Simulation summary

## C33H24N4 (space group P1)
r²SCAN+rVV10 results
me* (7° from [100]): 2.6 m_e
conduction-band effective mass at 30° from [1−11]: 3.3 m_e
conduction-band effective mass at 30° from [1−1−1]: 5.3 m_e